Calculated properties

crystal; symmetry; functional; mean atomic volume [A^3/atom]
monoclinic Cd3S2Se; C2/c; GAM; 23.6
MoFe3B4; Cm; PBEsol; 8.5
orthorhombic In3Au4Sb; Cmmm; PBEsol; 22.2
tetragonal CdZnCa4; P4/nmm; PBEsol; 30.1